Simulation summary

[r2SCAN] Sr2Y2Se5 in P21/m, #11: formation energy = -2.27 eV/atom
[r2SCAN+rVV10] ScZnPS in P3m1, #156: formation energy = -1.32 eV/atom
[r2SCAN] CoNi5 in F-43m, #216: formation energy = 0.25 eV/atom
[r2SCAN] YIn2N3 in P-3m1: formation energy = -0.60 eV/atom
[r2SCAN+rVV10] Mg2Sc2Te5 in Cm: formation energy = -1.24 eV/atom
[r2SCAN+rVV10] SiAs2Se5 in C2/m: formation energy = -0.25 eV/atom
[PBEsol] LuCr2Ga4 in I4/mmm, #139: formation energy = -0.27 eV/atom
[r2SCAN] Sr2YAlO5 in Pnma, #62: formation energy = -3.34 eV/atom
[r2SCAN] BaLa5Ir3 in P-6m2, #187: formation energy = -0.54 eV/atom
[r2SCAN] ZrZn5 in P6/mmm: formation energy = -0.19 eV/atom
[HSE06] BeMnAl2O6 in I41/amd: formation energy = -2.55 eV/atom
[r2SCAN] Al2WN4 in Pc, #7: formation energy = -0.98 eV/atom